First-principles data

Formula; Space group; System; Method; Remark; Defect formation enthalpy ΔH_f [eV]
pyrochlore O₇Y₂Zr₂; -; neutral V_Zr, 44-atom cell, from the pure elements; r2SCAN; -; 16.8
AlInMgO₄; R3m, #160; neutral Cuᵢ, 28-atom cell, from the pure elements; PBE; -; 4.2
B₄Mo; Immm, #71; neutral V_Mo, 25-atom cell, B-rich; LDA; doubtful: it includes the strain energy of another functional's geometry; 4.6
Nb2W3; I4/mmm; neutral W vacancy (next to 8 W), 25-atom cell, W-rich; LAK; doubtful: it includes the strain energy of another functional's geometry; 4.5